First-principles data

AuSc2 [Pnma], (010) surface plane
functional: DFT (LDA)
E_vac − EF: 3.84 eV